Simulation summary

r²SCAN+rVV10//rev-vdW-DF2 run on reaction MoH2Cp2* → MoH2(cyclo[CCHCHCHCH])(Cp)* + H* on Mo(110) precovered with 11.4 O per nm², surface cell area 1.75 nm² (remark: the same calculation in rev-vdW-DF2 missed its lab check on clean surfaces' barriers; the layer has a lower arrangement that the search missed; the barrier may be far too high, as the path may not begin at the reactant's lowest pose; the layer rearranges into a higher form than its reference, and a lower one may exist) finished: barrier height from the adsorbed reactant to the transition state = 1.55 eV, Ea,app (from the gas-phase reactant) = -0.84 eV
r²SCAN+rVV10//rev-vdW-DF2 run on reaction H2* → 2 H* on Ru(0001) precovered with 1.3 dmbd per nm², 1.59 nm² cell, dmbd: 2,3-dimethylbutadiene (remark: the same calculation in rev-vdW-DF2 missed its lab check on clean surfaces' barriers) finished: barrier height from the adsorbed reactant to the transition state = 0.03 eV, activation energy of the reverse reaction from the separately adsorbed products = 0.74 eV, Ea,app (from the gas-phase reactant) = -0.61 eV
optB88-vdW//rev-vdW-DF2 run on splitting of an adsorbed C2H6 molecule into 2 CH3 adspecies on Si/Ti-terminated Ti5Si3(0001) (remark: the same calculation in rev-vdW-DF2 missed its lab check; the program warned about an electronic state) finished: barrier height from the adsorbed reactant to the transition state = 1.70 eV, Ea,app (from the gas-phase reactant) = 1.31 eV
r²SCAN+rVV10//rev-vdW-DF2 run on the reaction CH3NHCH2CH2* → CH3NHCH2CH* + H* on Ni/Si-terminated NiSi(111) (remark: the same calculation in rev-vdW-DF2 missed its lab check) finished: barrier height from the adsorbed reactant to the transition state = 1.60 eV
rev-vdW-DF2 run on H-transfer step from adsorbed CH3N(CH2)NH2 to the Ni(111) surface, CH3N(CH2)NH2* → CH3N(CH)NH2* + H* (remark: this method missed its lab check) finished: barrier height from the adsorbed reactant to the transition state = 0.59 eV
optB88-vdW//rev-vdW-DF2 run on NbCl2* → NbCl* + Cl* on the Si-terminated NbSi2(10-12) surface (remark: the same calculation in rev-vdW-DF2 missed its lab check; the surface itself rearranges; the saddle has no imaginary mode on a rigid slab) finished: barrier height from the adsorbed reactant to the transition state = 0.31 eV
RPBE//rev-vdW-DF2 run on reaction BC* → B* + C* on Al/Co-terminated CoAl(110) (remark: the saddle has no imaginary mode on a rigid slab) finished: barrier height from the adsorbed reactant to the transition state = 1.13 eV
rev-vdW-DF2 run on reaction Co(Cp)* → Co(cyclo[CCHCHCHCH])* + H* on Si-terminated CoSi2(111) precovered with 2.0 Co(Cp) per nm², surface cell area 1.49 nm² (remark: this method missed its lab check on clean surfaces' barriers; only an estimate, as no saddle converged) finished: barrier height from the adsorbed reactant to the transition state = 1.85 eV, activation energy of the reverse reaction from the separately adsorbed products = 1.44 eV
r²SCAN+rVV10//rev-vdW-DF2 run on H atom transfer from adsorbed CHCHCHC to the Si-terminated C54-TiSi2(111) surface, leaving CCHCHC* (remark: the same calculation in rev-vdW-DF2 missed its lab check; the surface itself rearranges) finished: barrier height from the adsorbed reactant to the transition state = 1.17 eV
RPBE//rev-vdW-DF2 run on the reaction AlH(Cp)* → AlH* + (Cp)* on Al-terminated RuAl(100) (remark: DFT didn't follow the whole path) finished: barrier height from the adsorbed reactant to the transition state = 0.45 eV
r²SCAN+rVV10//rev-vdW-DF2 run on step c-[CH(O)CH2CH2CHCHCH2CH2CH](ad) → cod(ad) + O(ad) on the (111) facet of Rh, cod: 1,5-cyclooctadiene (remark: the same calculation in rev-vdW-DF2 missed its lab check; the slab's lower magnetic state isn't used) finished: barrier height from the adsorbed reactant to the transition state = 0.85 eV
r²SCAN+rVV10//rev-vdW-DF2 run on the reaction CHCHCHC* → CCHCHC* + H* on Al/Ni-terminated NiAl(110) (remark: the same calculation in rev-vdW-DF2 missed its lab check) finished: barrier height from the adsorbed reactant to the transition state = 0.76 eV